Computed values

| Compound | Case | Theory | Remark | Result |
|---|---|---|---|---|
| ligand redistribution SiCl4(g) + AlH3(g) → SiHCl3(g) + AlH2Cl(g) | - | PW6B95-D3(BJ)//ωB97X-D3(BJ) | not checked against measurements | enthalpy of reaction at 298 K -77.0 kJ mol⁻¹ |
| θ-CuAl2/O/θ-CuAl2 stack ((110) leads, Al-terminated bottom lead, Al2-terminated top lead, 27.8 O atoms/nm²) | listed from the bottom up, close-packed rows parallel | PBEsol + Landauer transport | the same calculation in r2SCAN missed its lab check on sharp joins of pure metals; an idealized interface; may not be converged; tunneling, so only an order of magnitude; a lower structure may exist | ASR (area-specific resistance) 208 fΩ m²; electron reflection coefficient R (mean) 99.5 %; conductance per area from the Landauer formula 0.004785 ×10¹⁵ S/m² |
| SiO2 (amorphous, surface OH: 4.1 nm⁻²) | band of the Si-O stretch of OH bonded to Si (mixed with the motion of the slab's own bonds; the lower in wavenumber of 2 such; one mode per cell) at the reacting site before the step O-H* + O-SiMe2(NMe2)* → (O)2SiMe2* + HNMe2 (earlier: SiMe2(NMe2)2 binds at O-H and loses NMe2 as HNMe2), 1.5 nm² cell | DFT-PBEsol | one small patch, and a learned potential made the glass | average length of the bonds undergoing the stretching vibration 1.643 Å |
| isolated fluorine adatom on an unsupported phosphorene monolayer | - | r²SCAN+rVV10 | - | q at EF = E_VBM + Eg/2 0.00 e |